Q: What does r²SCAN, Reuss's bound at 300 K give for InSi18As6 (P-31m)?
A: The bulk modulus in the Reuss approximation at T = 300 K from the r2SCAN meta-GGA is 23.5 GPa.

Q: What does the study of doping limits (r²SCAN, against HSE06's band edges) give for ordered Sn0.25Ge0.625Si0.125 (I-4)?
A: The p-type doping limit above the VBM is -1.39 eV.

Q: What does r²SCAN+rVV10 give for CsNaSr2Ru6As6 (P4mm)?
A: The net magnetization is 0.0 μB per atom.

Q: What does DFT (r2SCAN) give for Pb(CO3)2 (Pa-3)?
A: The V/N is 13 Å^3/atom.

Q: What does r²SCAN+rVV10 give for BaIrO5 (P-1)?
A: The maximum on-site magnetic moment is 0.24 Bohr magnetons, the spontaneous magnetization is 0.00 T and the E(lowest non-FM order) − E(FM) is -26 meV per magnetic atom.

Q: What does DFT (r2SCAN) give for TaOsIrZn (F-43m)?
A: The net magnetization is 0.0 μB per atom.

Q: What does DFT (r2SCAN) give for NbMn6FeAs2 (P4mm)?
A: The theoretical density is 7.18 g cm⁻³, the signed distance to the hull of all other phases (positive above) is 57 meV atom⁻¹, the atomisation energy per atom is 3.83 eV/atom and the DOS at E_F is 0.57 per eV per atom.

Q: What does r²SCAN+rVV10 give for Sc2Zr5S13 (P-1)?
A: The K_0 is 40 GPa.

Task: estimate the DFT (r2SCAN) result for HfNb5C6 (C2/m).
Answer: net magnetization 0.0 μB per atom

Task: estimate the r²SCAN+rVV10 result for Cs2Rb6H3O (R-3m).
Answer: theoretical bandgap 0.0 eV

Q: What does DFT (r2SCAN) give for the Mg2WPt9(0 0 1) surface (P4/mmm)?
A: The specific surface energy is 2.1 J/m².

Q: What does DFT (r2SCAN) give for Ca3Mg4Si4 (Immm)?
A: The theoretical density is 2.27 g cm⁻³, the signed distance to the hull of all other phases (positive above) is 16 meV atom⁻¹, the atomisation energy per atom is 3.31 eV/atom and the DOS at E_F is 0.11 per eV per atom.

Q: What does DFT (r2SCAN) give for the Li8Mg(0 0 1) surface (I4/mmm)?
A: The workfunction is 3.1 eV.

Q: What does DFT (r2SCAN) give for SrCu9Al4 (R-3m)?
A: The theoretical density is 6.19 g cm⁻³, the signed distance to the hull of all other phases (positive above) is 82 meV atom⁻¹, the atomisation energy per atom is 3.83 eV/atom and the DOS at E_F is 0.27 per eV per atom.

Q: What does r²SCAN+rVV10 give for Cu2BeSiTe4 (Pmn21)?
A: The net magnetization is 0.0 μB per atom.

Q: What does DFT (r2SCAN) give for GaAl4P5 (P21)?
A: The theoretical density is 2.69 g cm⁻³, the signed distance to the hull of all other phases (positive above) is 8 meV atom⁻¹ and the atomisation energy per atom is 4.11 eV/atom.